Calculated properties

Crystal  Space group  Case  Method  Remark  Result
CrPtPdNi  No. 22  -  rMS-RPBEl  doubtful  density of states N(E) averaged over approximately E_F ± 0.4 eV 0.930 states/eV per atom; maximum local spin moment 2.829 Bohr magnetons
ScTiNi4Al2  No. 123  Zr substituting for Ti (ZrTi), 1 out of 4  r2SCAN+SOC  -  energy of substitution 0.23 eV
K2MnH6  No. 225  (110)-oriented surface, t_film = 11.4 Å  HSE06  -  extent of the slab's atomic coordinates along the surface normal 10.69 Å; shortest interatomic distance 1.635 Å
PtAuAg2  Pmm2  neutral Ag vacancy (next to 6 Ag, 4 Au and 2 Pt), 32-atom cell, from the pure elements  r²SCAN  -  formation energy E_f 0.95 eV
SrAg2Al2  No. 129  (110)-oriented surface, t_film = 8.8 Å  HSE12s  doubtful: it includes the strain energy of another functional's geometry  surface energy 0.87 J/m^2
CdHgSTe  No. 156  neutral Cd-on-Te antisite defect (CdTe) (site 3 of 3), 36 atoms per supercell  PBEsol  -  net spin magnetic moment per cell 0.091 Bohr magnetons; maximum local spin moment 0.014 Bohr magnetons
TaGa2Al  No. 139  (100)-oriented surface, t_film = 3.8 Å  optB88-vdW  doubtful  density of states N(E) averaged over approximately E_F ± 0.2 eV 0.965 states/eV per atom
MgSi2O5  Cmcm  (001) surface, 9.6 Å film  PBEsol  -  electron affinity 4.13 eV